DFT results

Calculations on Hg3Cu6As4S12 [R3, No. 146] (+3% axial strain in the [0001] direction) with MACE-MPA-0+D3(BJ) (machine-learned potential) yield a strain-induced change in total energy of 3.999 meV per atom and an applied uniaxial stress (σ > 0 for tension) of 2.143 GPa.
With GGA-PBE, we obtain for a sheet of tin platinum sulfide (SnPtS4) (ε_biax = +0.5% in plane) a strain-induced change in total energy of 0.446 meV per atom and a mean in-plane 2D stress (positive = tensile) of 0.482 N/m.